Calculated properties

Co2PtAl3 [P4/mmm], (110) surface, 7.9 Å film by HISS → density of states within about 0.2 eV of the Fermi level 0.263 states/eV per atom, spin polarisation near the Fermi level 9.70 %, largest spin moment on one atom 1.815 μB
Fe3Ni2Pt [Cmmm, orthorhombic] by MACE-MPA-0 (machine-learned potential) → formation energy -0.11 eV per atom
alpha-BaO8P2Zr, neutral O vacancy defect (site 1 of 3), 36-atom cell, from the pure elements by AM05 → formation energy 4.60 eV
kesterite-type copper zinc tin sulphide, Hf substituting for Zn, 1 in 5 by HSE06 (remark: doubtful) → calculated widest gap near the Fermi level 1.020 eV
Cu2GeSeTe2 [Imm2], (100) surface, 4.2 Å film by HSE06 → calculated band gap 1.51 eV
Mn3Ni [I4/mmm] by LDA (remark: doubtful) → magnetic moment 0.22 μB per atom
Cl5Cs2IrO [Cmcm, orthorhombic], (0 0 1) slab, 4.3 Å film by LDA → magnetic moment 0.22 μB per atom
Ni2RhSc3 [P4/mmm, tetragonal] by r²SCAN → volume 15.9 Å³ per atom
V3InC2 [P63/mmc] by r²SCAN → density of states within about 0.4 eV of the Fermi level 0.610 states/eV per atom
Cu2Hf2Pd [P4/mbm, tetragonal] by HSE06 → density of states within about 0.4 eV of the Fermi level 0.591 states/eV per atom
nickel monosilicide (NiSi) [Pmmn, orthorhombic], Mn substituting for Si, 1 in 16 by HISS (remark: doubtful: it relaxed to a cell whose proportions differ from the given one's by over 8%) → density of states within about 0.4 eV of the Fermi level 0.151 states/eV per atom, spin polarisation near the Fermi level -3.62 %, net spin moment of the cell 4.506 μB, largest spin moment on one atom 4.225 μB
C2GeV4Zn [P-6m2, hexagonal], (11-20) slab, 5.9 Å film by LDA → work function 3.83 eV